alpha-aluminium oxide [No. 167], calcium–zinc complex (Ca_Al–Zn_Al), charge -1, spin 1/2, about C1 symmetry, nucleus: Al with 6 O at 1.85 to 1.96 Å, 1.91 Å from the atom with the most spin
functional: r2SCAN on HSE06 geometries
²⁷Al quadrupolar coupling constant: 3.15 MHz
site spin magnetisation (Voronoi-cell integration): 0.001 electrons